{"formula": "Pt1 Se2", "sg": "No. 166", "case": "(0001)-oriented surface, outermost layer Se, subsurface Pt, Se and Se, from the bulk band edges", "xc": "HSE06 hybrid DFT", "ionization potential [eV]": 5.1}
{"formula": "CoSb2S2O4F12", "sg": "P-1", "case": "(010) surface, ending in F over F and S", "xc": "r2SCAN+U+rVV10", "empty surface states below conduction bottom [eV]": 0.20, "tensile surface stress averaged over directions [N/m]": 0.2}
{"formula": "Ir2 La4 Te1", "sg": "No. 166", "xc": "r2SCAN+rVV10", "energy of formation [eV per atom]": -1.0}
{"formula": "CuZn2IrO6", "sg": "P21/c", "case": "(10-2) surface, ending in half a plane of Cu over O", "xc": "r2SCAN meta-GGA", "outer atoms move out from slab middle (Cu) [Å]": -1.09}